rock-salt ZrS (space group Fm-3m) by the RPA on two polymorphs (on r²SCAN's orbitals) → E_RPA − E_RPA(other polymorph) 283 meV/atom
Na6Ho8O12(O2)3 (space group P21/c) by r²SCAN0 (remark: 4f moments left out) → magnetic moment 0.0 μB/atom
K6O (space group P-3m1) by r2SCAN → average interband ε2 from 800 to 2500 nm 6.5, spectrally averaged (700–1350 nm) volume-normalised absorption of a small nanosphere in water 55.7 μm² per μm³, spectrally averaged (400–700 nm) volume-normalised absorption of a small nanosphere in water 35.3 μm² per μm³
ReIrSi3 (space group Pbcn) by r2SCAN → magnetic moment 0.0 μB/atom
SrMn(CO3)2 (space group R-3) by r²SCAN+U → K0 86 GPa
ZnGa2ON2 (space group P3m1), start: HSE06 by G0W0@HSE06 → min. Eg^dir (G0W0, HSE06 start) 2.86 eV, smallest vertical gap relative to the band gap Eg, both from HSE06-based G₀W₀ 0.00 eV
Cs2Se2S (space group Pmn21) by HSE06 → calculated band-gap energy 1.7 eV
NaLa6Pb (space group P4/mmm) by PBEsol → ΔEf -0.1 eV per atom